* InAl2P3 in C2/m, at 0.5 GPa: GGA-PBEsol computed smallest direct gap 0.588 eV
* Ag₂CuAu₉ in C2/m, +1.5% biaxial strain in the (100) plane, other dimensions held: r²SCAN computed band gap 0.00 eV
* VWMnGe in F-43m: SCAN (remark: not the ground state; doubtful) energy of formation 0.08 eV/atom
* YGeTaO₆ in P4₂nm: HSE computed smallest direct gap 4.306 eV
* Sr₂ZrPdO₆ in Fm-3m: GGA-PBEsol computed band gap 1.34 eV
* MgMnSe₂ in P-4m2: GGA-PBEsol lattice constant a 4.166 Å, lattice constant c 5.828 Å, density 3.895 g/cm³, mean distance to the nearest neighbour 2.528 Å, shortest distance from Mn to its first shell of neighbours 2.515 Å, longest distance from Mn to its first shell of neighbours 2.515 Å
* Zr2Ti3Ge4 in P21/c, +1.6% biaxial strain in the (001) plane: r²SCAN lattice constant a 7.061 Å, lattice constant b 7.045 Å, lattice constant c 6.745 Å, density 6.508 g/cm³, mean distance to the nearest neighbour 2.621 Å, shortest distance from Ge to its first shell of neighbours 2.570 Å
* Sc₂VAsO₈ in I-4, +1% uniaxial strain along [001]: HSE volume 10.4 Å³/atom
* Cu₂Ge₂PBi₃ in C2: PET-MAD-S 1.6 (machine-learned potential) (remark: without LO-TO splitting) top optical phonon 357 cm-1
* BaCa2Sn in Cmcm: MACE-MPA-0 (machine-learned potential) (remark: doubtful: it relaxed to a cell whose proportions differ from the given one's by over 8%) bulk modulus 24 GPa
* MoAl5 in R-3c: DFT-LDA (remark: doubtful: it includes the strain energy of another functional's geometry) energy relative to the P321 structure 2.20 meV/atom
* In₂Al₅As₄P₃ in R3m: GGA-PBEsol mean electron mass 0.35 m_e
* CuGa₃As₂Se₂ in P-4m2: r²SCAN hole mass (harmonic mean over directions) 0.134 m_e, shear modulus (Hill average) 38.56 GPa, Young's modulus (Hill average) 97.91 GPa, elastic constant C11 132.3 GPa, elastic constant C12 27.59 GPa
* GeSb₂Se₂Te₂ in R-3m: HSE12s density of states within about 0.2 eV of the Fermi level 0.448 states/eV per atom
* CaCu2In in R-3m: HSE energy of formation -0.22 eV/atom
* Sr₂GeO₄ in I4/mmm: vdW-DF-C09 energy of formation -2.73 eV/atom